Calculated properties

Formula; Space group; System; Functional; Remark; Result
beta-Ga2O3; C2/m; Pb on Ga's site, charge 0, spin 1/2, on the Ga site with 6 O at a mean 2.00 Å, about Cs symmetry; r2SCAN on HSE06 geometries; this charge is never the stable one; "net unpaired spin on all gallium atoms combined 0.03 electrons; net unpaired spin on all oxygen atoms combined 0.69 electrons; net unpaired spin on all lead atoms combined 0.28 electrons"
zinc-blende GaP; -; Te(P)-Si(Ga) associate, q = +1, S = 1/2, approximately C_3v symmetry; DD-PBE0 on HSE06 geometries; this charge is never the stable one; "net unpaired spin on all gallium atoms combined 0.29 electrons; net unpaired spin on all phosphorus atoms combined 0.28 electrons; net unpaired spin on all silicon atoms combined 0.39 electrons; net unpaired spin on all tellurium atoms combined 0.03 electrons"